r²SCANh predicts that tetragonal Sn$_8$PbZn$_{15}$Si$_8$As$_{32}$ [P$\bar{4}$] has a formation energy of -0.24 eV atom⁻¹.